Simulation summary

We ran PBE on Li2HfWO6 (R3) (-3% uniaxial strain along [0001]) (remark: doubtful) and found that its hole mass (harmonic mean over directions) is 2.901 m_e.
When InS (C2/m, #12) is calculated with r²SCAN+rVV10, the hole mass (harmonic mean over directions) is 0.380 m_e.
We ran r2SCAN on RbNiCl3 (P63/mmc) (remark: doubtful) and found that its hole mass (harmonic mean over directions) is 1.439 m_e.
We ran rev-vdW-DF2 on Sn2SSe (Amm2) (-0.5% biaxial strain in the (001) plane) (remark: doubtful: the gap is so narrow that the bands may be inverted) and found that its hole mass (harmonic mean over directions) is 0.114 m_e.
When Zn3Cd2Mg3O8 (P3m1, #156) ([1-100] axis strained uniaxially by -1.5%) is calculated with PBE, the hole mass (harmonic mean over directions) is 0.736 m_e, the energy relative to the unstrained cell is 0.981 meV/atom and the uniaxial stress, positive in tension is -1.485 GPa.
When SnC2O6 (C2) is calculated with PBEsol, the hole mass (harmonic mean over directions) is 2.034 m_e.
When ordered Hf0.25Zr0.75O2 (Pmm2, #25) ([010] axis strained uniaxially by -1.6%) is calculated with PBEsol (remark: doubtful), the hole mass (harmonic mean over directions) is 1.166 m_e.
We ran WC on ZnPb2O3 (C2/m, #12) (remark: doubtful) and found that its hole mass (harmonic mean over directions) is 1.070 m_e.
When Pb2GaNbO6 (Amm2) is calculated with r2SCAN, the hole mass (harmonic mean over directions) is 0.598 m_e, the shear modulus (Hill average) is 40.93 GPa and the Young's modulus (Hill average) is 110.5 GPa.
We ran LDA on RuO4 (C2/c) (+0.75% biaxial strain in the (100) plane) (remark: doubtful) and found that its hole mass (harmonic mean over directions) is 1.841 m_e.
When Li7AuO4 (R-3m, #166) (external pressure of 8 GPa) is calculated with PBE, the hole mass (harmonic mean over directions) is 1.874 m_e.
When SnSi2S6 (C2, #5) is calculated with PBE, the hole mass (harmonic mean over directions) is 1.764 m_e.